Relaxed structures from a DFT study of the etch step (*Si)2SiBr2 + Br(g) → (*Si)SiBr3 + *Si• (Br• breaking the Si-Si back bond; once the site has reacted with 1 HBr) on Si(100)-(2×1), with one H on each dimer atom

They can include metastable forms and reference structures, such as a clean host or a free molecule. Learned potentials proposed many of the starting structures, and made any amorphous part.

A slab (Br2H24Si56), relaxed in r2SCAN+rVV10 with the first 32 atoms held:
82
Lattice="10.8715 0 0 0 10.8715 0 0 0 27.5" pbc="T T F"
H 0.806 0.806 6.005
H 6.239 0.804 6
H 1.912 1.912 6.005
H 7.35 1.914 6
H 3.524 3.524 6.005
H 8.957 3.522 6
H 4.63 4.63 6.005
H 10.068 4.632 6
H 0.804 6.239 6
H 6.242 6.242 6.005
H 7.348 7.348 6.005
H 1.914 7.35 6
H 3.522 8.957 6
H 8.959 8.959 6.005
H 4.632 10.068 6
H 10.066 10.066 6.005
Si 0 0 6.928
Si 5.436 0 6.928
Si 2.718 2.718 6.928
Si 8.154 2.718 6.928
Si 0 5.436 6.928
Si 5.436 5.436 6.928
Si 2.718 8.154 6.928
Si 8.154 8.154 6.928
Si 4.077 1.359 8.287
Si 9.513 1.359 8.287
Si 1.359 4.077 8.287
Si 6.795 4.077 8.287
Si 4.077 6.795 8.287
Si 9.513 6.795 8.287
Si 1.359 9.513 8.287
Si 6.795 9.513 8.287
Si 8.127 0.026 9.647
Si 0.005 2.735 9.643
Si 5.46 2.693 9.645
Si 8.162 5.421 9.637
Si 0.02 8.133 9.644
Si 5.419 8.149 9.643
Si 2.733 10.862 9.636
Si 2.691 5.463 9.651
Si 4.077 4.077 10.922
Si 9.51 9.514 10.92
Si 1.396 1.382 10.959
Si 9.533 4.098 11.029
Si 6.771 6.757 10.96
Si 4.057 9.493 11.028
Si 6.791 1.363 11.091
Si 1.352 6.802 11.091
Si 0.011 0.009 12.228
Si 8.144 8.142 12.228
Si 2.771 2.751 12.308
Si 5.401 5.383 12.31
Si 8.196 2.769 12.422
Si 5.385 10.829 12.422
Si 10.837 5.456 12.476
Si 2.698 8.189 12.474
Si 9.593 1.322 13.673
Si 4.023 1.371 13.749
Si 1.377 4.009 13.727
Si 4.141 6.778 13.727
Si 6.831 9.432 13.673
Si 6.782 4.13 13.75
Si 9.42 6.896 13.752
Si 1.257 9.605 13.751
H 6.868 1.284 14.553
Si 5.841 2.312 14.903
Si 10.269 8.756 14.933
Si 8.591 10.434 14.853
Si 2.2 0.51 14.976
Si 0.488 2.208 14.961
Si 2.753 5.4 15.016
Si 7.642 5.954 14.977
Si 5.944 7.665 14.961
H 0.087 2.596 16.344
H 5.557 8.067 16.345
H 8.223 10.803 16.252
H 2.561 0.132 16.373
H 5.858 2.294 16.384
H 8.02 5.593 16.375
Br 1.484 6.651 16.359
H 10.475 8.552 16.39
Br 3.917 4.251 16.547

A slab (Br3H24Si56, net moment 1 μB), relaxed in r2SCAN+rVV10 with the first 32 atoms held:
83
Lattice="10.8715 0 0 0 10.8715 0 0 0 27.5" pbc="T T F"
H 0.806 0.806 6.005
H 6.239 0.804 6
H 1.912 1.912 6.005
H 7.35 1.914 6
H 3.524 3.524 6.005
H 8.957 3.522 6
H 4.63 4.63 6.005
H 10.068 4.632 6
H 0.804 6.239 6
H 6.242 6.242 6.005
H 7.348 7.348 6.005
H 1.914 7.35 6
H 3.522 8.957 6
H 8.959 8.959 6.005
H 4.632 10.068 6
H 10.066 10.066 6.005
Si 0 0 6.928
Si 5.436 0 6.928
Si 2.718 2.718 6.928
Si 8.154 2.718 6.928
Si 0 5.436 6.928
Si 5.436 5.436 6.928
Si 2.718 8.154 6.928
Si 8.154 8.154 6.928
Si 4.077 1.359 8.287
Si 9.513 1.359 8.287
Si 1.359 4.077 8.287
Si 6.795 4.077 8.287
Si 4.077 6.795 8.287
Si 9.513 6.795 8.287
Si 1.359 9.513 8.287
Si 6.795 9.513 8.287
Si 8.133 0.025 9.636
Si 5.461 2.707 9.641
Si 10.86 2.739 9.641
Si 2.697 5.47 9.646
Si 0.039 8.129 9.635
Si 2.741 10.844 9.639
Si 8.138 5.426 9.658
Si 5.418 8.147 9.651
Si 1.376 1.361 10.926
Si 4.083 4.096 10.921
Si 9.525 9.51 10.891
Si 9.512 4.09 11.044
Si 6.734 6.759 11.007
Si 6.796 1.366 11.065
Si 1.381 6.815 11.093
Si 4.071 9.481 11.056
Si 0.003 -0.001 12.221
Si 2.762 2.733 12.231
Si 8.176 8.146 12.202
Si 8.169 2.739 12.444
Si 5.353 5.38 12.399
Si 10.863 5.457 12.436
Si 5.429 10.838 12.412
Si 2.717 8.187 12.532
Si 1.377 3.981 13.606
Si 6.921 9.479 13.646
Si 9.589 1.304 13.68
Si 4.025 1.379 13.667
Si 9.462 6.884 13.705
Si 6.762 4.106 13.777
Si 1.269 9.624 13.757
Si 4.15 6.821 13.887
Si 2.193 0.578 14.919
Si 0.491 2.253 14.887
Si 7.706 5.939 14.94
Si 6.093 7.719 14.923
Si 10.337 8.69 14.943
Si 8.662 10.404 14.907
Si 5.456 2.611 15.036
H 6.367 1.655 15.73
H 4.627 3.277 16.066
Si 3.241 6.468 16.072
H 2.558 0.35 16.343
H 0.087 2.623 16.274
H 8.102 5.611 16.341
H 5.853 8.168 16.318
H 8.255 10.767 16.295
H 10.653 8.331 16.352
Br 1.277 5.499 16.519
Br 2.944 8.541 16.835
Br 4.687 5.574 17.515

A slab (Br3H24Si56), relaxed in r2SCAN+rVV10 with the first 32 atoms held:
83
Lattice="10.8715 0 0 0 10.8715 0 0 0 27.5" pbc="T T F"
H 0.806 0.806 6.005
H 6.239 0.804 6
H 1.912 1.912 6.005
H 7.35 1.914 6
H 3.524 3.524 6.005
H 8.957 3.522 6
H 4.63 4.63 6.005
H 10.068 4.632 6
H 0.804 6.239 6
H 6.242 6.242 6.005
H 7.348 7.348 6.005
H 1.914 7.35 6
H 3.522 8.957 6
H 8.959 8.959 6.005
H 4.632 10.068 6
H 10.066 10.066 6.005
Si 0 0 6.928
Si 5.436 0 6.928
Si 2.718 2.718 6.928
Si 8.154 2.718 6.928
Si 0 5.436 6.928
Si 5.436 5.436 6.928
Si 2.718 8.154 6.928
Si 8.154 8.154 6.928
Si 4.077 1.359 8.287
Si 9.513 1.359 8.287
Si 1.359 4.077 8.287
Si 6.795 4.077 8.287
Si 4.077 6.795 8.287
Si 9.513 6.795 8.287
Si 1.359 9.513 8.287
Si 6.795 9.513 8.287
Si 8.129 0.02 9.642
Si 5.46 2.688 9.645
Si 8.16 5.422 9.637
Si 2.687 5.463 9.643
Si 0.02 8.132 9.646
Si 5.41 8.17 9.643
Si 0.009 2.729 9.652
Si 2.74 10.86 9.651
Si 4.078 4.084 10.906
Si 6.782 6.789 10.937
Si 9.513 9.514 10.919
Si 1.419 1.392 10.978
Si 9.516 4.09 11.03
Si 6.783 1.34 11.084
Si 1.356 6.8 11.088
Si 4.059 9.498 11.067
Si 0.026 0 12.217
Si 8.139 8.155 12.241
Si 2.795 2.782 12.337
Si 5.413 5.4 12.263
Si 8.173 2.727 12.424
Si 10.826 5.45 12.456
Si 2.712 8.159 12.501
Si 5.4 10.841 12.476
Si 9.594 1.296 13.659
Si 1.351 4.028 13.725
Si 6.752 4.124 13.666
Si 4.165 6.727 13.746
Si 9.414 6.874 13.731
Si 6.837 9.421 13.727
Si 1.271 9.597 13.74
Si 4.062 1.423 13.806
H 7.062 1.391 14.69
Si 0.464 2.217 14.94
Si 7.625 5.897 14.95
Si 10.29 8.726 14.929
Si 8.629 10.408 14.872
Si 2.177 0.533 14.971
Si 2.757 5.356 15.042
Si 5.956 7.626 14.986
Si 5.847 1.988 15.299
H 6.249 3.046 16.246
H 0.053 2.6 16.322
H 8.035 5.503 16.329
H 8.333 10.787 16.279
H 2.45 0.153 16.381
Br 1.662 6.767 16.379
H 5.567 7.978 16.379
H 10.493 8.501 16.382
Br 3.66 3.998 16.584
Br 5.376 0.338 16.854

A slab (Br3H24Si56, net moment 1 μB), relaxed in r2SCAN+rVV10 with the first 32 atoms held:
83
Lattice="10.8715 0 0 0 10.8715 0 0 0 27.5" pbc="T T F"
H 0.806 0.806 6.005
H 6.239 0.804 6
H 1.912 1.912 6.005
H 7.35 1.914 6
H 3.524 3.524 6.005
H 8.957 3.522 6
H 4.63 4.63 6.005
H 10.068 4.632 6
H 0.804 6.239 6
H 6.242 6.242 6.005
H 7.348 7.348 6.005
H 1.914 7.35 6
H 3.522 8.957 6
H 8.959 8.959 6.005
H 4.632 10.068 6
H 10.066 10.066 6.005
Si 0 0 6.928
Si 5.436 0 6.928
Si 2.718 2.718 6.928
Si 8.154 2.718 6.928
Si 0 5.436 6.928
Si 5.436 5.436 6.928
Si 2.718 8.154 6.928
Si 8.154 8.154 6.928
Si 4.077 1.359 8.287
Si 9.513 1.359 8.287
Si 1.359 4.077 8.287
Si 6.795 4.077 8.287
Si 4.077 6.795 8.287
Si 9.513 6.795 8.287
Si 1.359 9.513 8.287
Si 6.795 9.513 8.287
Si 8.127 0.022 9.643
Si 5.458 2.689 9.643
Si 8.161 5.42 9.634
Si 2.686 5.463 9.644
Si 0.021 8.132 9.643
Si 5.41 8.169 9.638
Si 2.738 10.86 9.65
Si 0.013 2.729 9.652
Si 4.074 4.079 10.908
Si 6.783 6.793 10.93
Si 9.514 9.517 10.916
Si 1.421 1.392 10.983
Si 9.517 4.084 11.028
Si 6.774 1.339 11.085
Si 1.353 6.798 11.089
Si 4.055 9.489 11.061
Si 0.024 0.001 12.218
Si 5.403 5.417 12.246
Si 8.144 8.155 12.234
Si 2.796 2.781 12.346
Si 8.183 2.714 12.414
Si 10.824 5.451 12.453
Si 2.706 8.155 12.502
Si 5.388 10.831 12.463
Si 6.814 4.191 13.612
Si 9.594 1.293 13.666
Si 1.346 4.028 13.727
Si 4.163 6.723 13.749
Si 9.425 6.888 13.733
Si 6.834 9.421 13.709
Si 1.264 9.595 13.742
Si 4.047 1.395 13.808
H 7.009 1.385 14.715
Si 0.467 2.212 14.944
Si 7.647 5.927 14.947
Si 10.29 8.73 14.925
Si 8.621 10.404 14.867
Si 2.173 0.516 14.967
Si 2.749 5.354 15.048
Si 5.955 7.634 14.977
Si 5.774 1.914 15.344
H 6.138 3.149 16.063
H 0.058 2.593 16.326
H 8.034 5.5 16.323
H 8.312 10.775 16.275
H 2.465 0.135 16.374
Br 1.674 6.802 16.362
H 5.572 7.997 16.37
H 10.483 8.506 16.38
Br 3.585 3.985 16.621
Br 5.392 0.433 17.02

A slab (Br3H24Si56), relaxed in r2SCAN+rVV10 with the first 32 atoms held:
83
Lattice="10.8715 0 0 0 10.8715 0 0 0 27.5" pbc="T T F"
H 0.806 0.806 6.005
H 6.239 0.804 6
H 1.912 1.912 6.005
H 7.35 1.914 6
H 3.524 3.524 6.005
H 8.957 3.522 6
H 4.63 4.63 6.005
H 10.068 4.632 6
H 0.804 6.239 6
H 6.242 6.242 6.005
H 7.348 7.348 6.005
H 1.914 7.35 6
H 3.522 8.957 6
H 8.959 8.959 6.005
H 4.632 10.068 6
H 10.066 10.066 6.005
Si 0 0 6.928
Si 5.436 0 6.928
Si 2.718 2.718 6.928
Si 8.154 2.718 6.928
Si 0 5.436 6.928
Si 5.436 5.436 6.928
Si 2.718 8.154 6.928
Si 8.154 8.154 6.928
Si 4.077 1.359 8.287
Si 9.513 1.359 8.287
Si 1.359 4.077 8.287
Si 6.795 4.077 8.287
Si 4.077 6.795 8.287
Si 9.513 6.795 8.287
Si 1.359 9.513 8.287
Si 6.795 9.513 8.287
Si 8.132 0.015 9.639
Si 0.012 2.728 9.634
Si 5.462 2.68 9.639
Si 8.165 5.43 9.637
Si 2.694 5.464 9.643
Si 5.418 8.153 9.642
Si 2.744 10.853 9.643
Si 0.016 8.128 9.657
Si 4.075 4.067 10.909
Si 1.401 1.376 10.96
Si 9.535 4.093 11.013
Si 6.771 6.783 10.981
Si 9.484 9.509 10.958
Si 6.785 1.326 11.081
Si 1.378 6.816 11.097
Si 4.072 9.488 11.057
Si 0.035 10.858 12.228
Si 2.775 2.748 12.302
Si 5.416 5.362 12.281
Si 8.102 8.167 12.296
Si 8.205 2.724 12.366
Si 10.845 5.468 12.431
Si 2.735 8.176 12.519
Si 5.4 10.812 12.463
Si 9.585 1.297 13.635
Si 1.352 4.017 13.703
Si 6.807 4.083 13.672
Si 4.182 6.712 13.743
Si 9.445 6.903 13.745
Si 4.021 1.384 13.788
Si 1.288 9.612 13.776
Si 6.696 9.462 14.016
H 6.917 1.305 14.513
Si 0.435 2.232 14.925
Si 5.879 2.311 14.888
Si 7.759 5.801 14.926
Si 10.302 8.749 14.946
Si 8.641 10.438 14.906
Si 2.161 0.568 14.996
Si 2.752 5.357 15.013
Si 6.02 7.418 15.048
Br 5.185 10.24 15.966
H 8.408 0.022 16.306
H 0.009 2.638 16.296
H 8.159 5.381 16.301
Br 1.583 6.702 16.35
H 2.414 0.242 16.424
H 5.978 2.426 16.357
H 10.499 8.517 16.399
Br 3.798 4.102 16.54
H 5.642 7.49 16.481

A slab (Br3H24Si56, net moment 1 μB), relaxed in r2SCAN+rVV10 with the first 32 atoms held:
83
Lattice="10.8715 0 0 0 10.8715 0 0 0 27.5" pbc="T T F"
H 0.806 0.806 6.005
H 6.239 0.804 6
H 1.912 1.912 6.005
H 7.35 1.914 6
H 3.524 3.524 6.005
H 8.957 3.522 6
H 4.63 4.63 6.005
H 10.068 4.632 6
H 0.804 6.239 6
H 6.242 6.242 6.005
H 7.348 7.348 6.005
H 1.914 7.35 6
H 3.522 8.957 6
H 8.959 8.959 6.005
H 4.632 10.068 6
H 10.066 10.066 6.005
Si 0 0 6.928
Si 5.436 0 6.928
Si 2.718 2.718 6.928
Si 8.154 2.718 6.928
Si 0 5.436 6.928
Si 5.436 5.436 6.928
Si 2.718 8.154 6.928
Si 8.154 8.154 6.928
Si 4.077 1.359 8.287
Si 9.513 1.359 8.287
Si 1.359 4.077 8.287
Si 6.795 4.077 8.287
Si 4.077 6.795 8.287
Si 9.513 6.795 8.287
Si 1.359 9.513 8.287
Si 6.795 9.513 8.287
Si 8.129 0.02 9.635
Si 5.446 2.693 9.641
Si 8.182 5.413 9.641
Si 2.686 5.455 9.647
Si 0.026 8.112 9.635
Si 5.413 8.169 9.642
Si 2.728 0.016 9.656
Si 0.002 2.738 9.65
Si 4.058 4.069 10.924
Si 6.79 6.779 10.924
Si 9.515 9.496 10.888
Si 1.388 1.417 10.999
Si 4.062 9.518 11.048
Si 6.787 1.357 11.064
Si 9.543 4.083 11.063
Si 1.34 6.77 11.095
Si 5.425 5.392 12.231
Si 8.155 8.148 12.221
Si 0.008 10.842 12.198
Si 8.187 2.716 12.414
Si 2.763 2.794 12.389
Si 2.699 8.159 12.436
Si 5.42 10.859 12.45
Si 10.844 5.435 12.541
Si 9.547 1.223 13.641
Si 4.167 6.768 13.61
Si 6.784 4.127 13.667
Si 6.85 9.431 13.681
Si 1.27 9.56 13.703
Si 4.039 1.393 13.771
Si 9.404 6.885 13.76
Si 1.337 3.994 13.895
Si 2.212 0.445 14.937
Si 0.429 2.053 14.92
Si 7.577 5.961 14.919
Si 5.897 7.66 14.885
Si 10.336 8.688 14.947
Si 8.617 10.363 14.908
Si 5.349 2.89 15.018
H 4.471 3.944 15.586
H 6.068 2.219 16.138
Si 1.702 4.866 16.099
H 2.545 0.047 16.335
H 10.844 2.288 16.313
H 7.81 5.596 16.343
H 5.531 8.065 16.272
H 8.246 10.787 16.29
H 10.702 8.37 16.354
Br 2.7 6.808 16.571
Br 10.497 5.198 16.84
Br 2.558 3.39 17.544

A slab (Br3H24Si56, net moment 1 μB), relaxed in r2SCAN+rVV10 with the first 32 atoms held:
83
Lattice="10.8715 0 0 0 10.8715 0 0 0 27.5" pbc="T T F"
H 0.806 0.806 6.005
H 6.239 0.804 6
H 1.912 1.912 6.005
H 7.35 1.914 6
H 3.524 3.524 6.005
H 8.957 3.522 6
H 4.63 4.63 6.005
H 10.068 4.632 6
H 0.804 6.239 6
H 6.242 6.242 6.005
H 7.348 7.348 6.005
H 1.914 7.35 6
H 3.522 8.957 6
H 8.959 8.959 6.005
H 4.632 10.068 6
H 10.066 10.066 6.005
Si 0 0 6.928
Si 5.436 0 6.928
Si 2.718 2.718 6.928
Si 8.154 2.718 6.928
Si 0 5.436 6.928
Si 5.436 5.436 6.928
Si 2.718 8.154 6.928
Si 8.154 8.154 6.928
Si 4.077 1.359 8.287
Si 9.513 1.359 8.287
Si 1.359 4.077 8.287
Si 6.795 4.077 8.287
Si 4.077 6.795 8.287
Si 9.513 6.795 8.287
Si 1.359 9.513 8.287
Si 6.795 9.513 8.287
Si 8.134 0.024 9.636
Si 5.46 2.707 9.641
Si 10.856 2.74 9.642
Si 2.698 5.468 9.647
Si 0.041 8.127 9.635
Si 2.74 10.844 9.641
Si 8.138 5.426 9.657
Si 5.415 8.151 9.651
Si 1.374 1.363 10.923
Si 4.084 4.094 10.923
Si 9.529 9.51 10.889
Si 9.508 4.092 11.048
Si 6.736 6.765 11
Si 6.796 1.366 11.064
Si 1.383 6.814 11.095
Si 4.07 9.482 11.062
Si 2.761 2.729 12.231
Si 8.182 8.145 12.199
Si 0.005 10.87 12.221
Si 8.166 2.733 12.449
Si 5.358 5.389 12.389
Si 10.867 5.455 12.438
Si 5.437 10.837 12.414
Si 2.717 8.181 12.54
Si 1.39 3.99 13.612
Si 6.929 9.478 13.643
Si 9.595 1.305 13.681
Si 4.027 1.37 13.664
Si 9.466 6.884 13.705
Si 6.761 4.113 13.77
Si 1.269 9.622 13.759
Si 4.156 6.815 13.894
Si 2.193 0.578 14.917
Si 0.496 2.259 14.884
Si 7.708 5.941 14.936
Si 6.098 7.722 14.92
Si 10.336 8.691 14.947
Si 8.662 10.411 14.908
Si 5.268 2.798 15.017
H 4.217 3.672 15.597
H 5.946 2.073 16.129
Si 3.277 6.45 16.094
H 2.559 0.346 16.34
H 0.091 2.62 16.273
H 8.104 5.608 16.336
H 5.863 8.175 16.315
H 8.239 10.782 16.29
H 10.655 8.329 16.355
Br 1.328 5.46 16.558
Br 2.955 8.528 16.837
Br 4.747 5.586 17.54

A slab (Br3H24Si56, net moment 1 μB), relaxed in r2SCAN+rVV10 with the first 32 atoms held:
83
Lattice="10.8715 0 0 0 10.8715 0 0 0 27.5" pbc="T T F"
H 0.806 0.806 6.006
H 6.239 0.804 6
H 1.912 1.912 6.006
H 7.35 1.914 6
H 3.524 3.524 6.006
H 8.957 3.522 6
H 4.63 4.63 6.006
H 10.068 4.632 6
H 0.804 6.239 6
H 6.242 6.242 6.006
H 7.348 7.348 6.006
H 1.914 7.35 6
H 3.522 8.957 6
H 8.959 8.959 6.006
H 4.632 10.068 6
H 10.066 10.066 6.006
Si 0 0 6.928
Si 5.436 0 6.928
Si 2.718 2.718 6.928
Si 8.154 2.718 6.928
Si 0 5.436 6.928
Si 5.436 5.436 6.928
Si 2.718 8.154 6.928
Si 8.154 8.154 6.928
Si 4.077 1.359 8.287
Si 9.513 1.359 8.287
Si 1.359 4.077 8.287
Si 6.795 4.077 8.287
Si 4.077 6.795 8.287
Si 9.513 6.795 8.287
Si 1.359 9.513 8.287
Si 6.795 9.513 8.287
Si 8.13 0.02 9.635
Si 5.447 2.693 9.641
Si 8.182 5.413 9.641
Si 2.686 5.455 9.647
Si 0.027 8.112 9.636
Si 5.414 8.17 9.642
Si 2.727 0.015 9.657
Si 0.003 2.738 9.65
Si 4.061 4.071 10.924
Si 6.793 6.783 10.922
Si 9.517 9.498 10.889
Si 1.389 1.419 10.999
Si 4.066 9.52 11.049
Si 6.789 1.358 11.064
Si 9.544 4.083 11.063
Si 1.341 6.771 11.094
Si 5.431 5.394 12.228
Si 8.159 8.15 12.221
Si 0.01 10.844 12.2
Si 8.19 2.716 12.415
Si 2.765 2.794 12.388
Si 2.699 8.162 12.436
Si 10.845 5.436 12.541
Si 5.422 10.862 12.451
Si 9.548 1.223 13.644
Si 4.175 6.776 13.604
Si 6.788 4.129 13.665
Si 6.852 9.432 13.681
Si 1.272 9.561 13.706
Si 4.041 1.394 13.771
Si 9.406 6.886 13.76
Si 1.337 3.994 13.893
Si 2.215 0.447 14.939
Si 0.432 2.053 14.923
Si 7.581 5.96 14.919
Si 5.903 7.659 14.888
Si 10.338 8.689 14.949
Si 8.618 10.362 14.911
Si 5.337 2.907 15.012
H 4.448 3.974 15.541
Si 1.707 4.87 16.093
H 6.036 2.265 16.161
H 2.549 0.049 16.338
H 10.851 2.289 16.318
H 7.812 5.593 16.342
H 5.535 8.065 16.275
H 8.246 10.785 16.293
H 10.703 8.368 16.355
Br 2.701 6.82 16.544
Br 10.505 5.2 16.845
Br 2.575 3.404 17.542

A slab (Br3H24Si56, net moment 1 μB), relaxed in r2SCAN+rVV10 with the first 32 atoms held:
83
Lattice="10.8715 0 0 0 10.8715 0 0 0 27.5" pbc="T T F"
H 0.806 0.806 6.005
H 6.239 0.804 6
H 1.912 1.912 6.005
H 7.35 1.914 6
H 3.524 3.524 6.005
H 8.957 3.522 6
H 4.63 4.63 6.005
H 10.068 4.632 6
H 0.804 6.239 6
H 6.242 6.242 6.005
H 7.348 7.348 6.005
H 1.914 7.35 6
H 3.522 8.957 6
H 8.959 8.959 6.005
H 4.632 10.068 6
H 10.066 10.066 6.005
Si 0 0 6.928
Si 5.436 0 6.928
Si 2.718 2.718 6.928
Si 8.154 2.718 6.928
Si 0 5.436 6.928
Si 5.436 5.436 6.928
Si 2.718 8.154 6.928
Si 8.154 8.154 6.928
Si 4.077 1.359 8.287
Si 9.513 1.359 8.287
Si 1.359 4.077 8.287
Si 6.795 4.077 8.287
Si 4.077 6.795 8.287
Si 9.513 6.795 8.287
Si 1.359 9.513 8.287
Si 6.795 9.513 8.287
Si 8.13 0.019 9.635
Si 5.447 2.693 9.641
Si 8.181 5.413 9.641
Si 2.686 5.455 9.647
Si 0.026 8.111 9.635
Si 5.413 8.169 9.642
Si 2.727 0.014 9.658
Si 0.002 2.738 9.65
Si 4.059 4.07 10.924
Si 6.792 6.78 10.923
Si 9.515 9.496 10.888
Si 1.388 1.417 10.999
Si 4.064 9.518 11.049
Si 6.787 1.357 11.064
Si 9.544 4.084 11.062
Si 1.341 6.771 11.095
Si 5.428 5.393 12.23
Si 8.156 8.148 12.221
Si 0.009 10.842 12.198
Si 8.188 2.716 12.413
Si 2.764 2.794 12.388
Si 2.7 8.159 12.438
Si 10.844 5.436 12.541
Si 5.42 10.86 12.45
Si 9.547 1.223 13.641
Si 4.169 6.768 13.609
Si 6.785 4.127 13.667
Si 6.85 9.431 13.682
Si 1.271 9.56 13.704
Si 4.039 1.393 13.771
Si 9.404 6.885 13.76
Si 1.337 3.994 13.894
Si 2.213 0.446 14.938
Si 0.429 2.053 14.919
Si 7.577 5.961 14.92
Si 5.897 7.659 14.885
Si 10.337 8.688 14.947
Si 8.617 10.363 14.909
Si 5.351 2.89 15.019
H 4.475 3.945 15.591
H 6.07 2.218 16.138
Si 1.706 4.865 16.096
H 2.546 0.047 16.336
H 10.844 2.291 16.312
H 7.812 5.598 16.344
H 5.531 8.066 16.272
H 8.247 10.788 16.29
H 10.702 8.368 16.354
Br 2.71 6.806 16.561
Br 10.502 5.202 16.837
Br 2.561 3.39 17.542
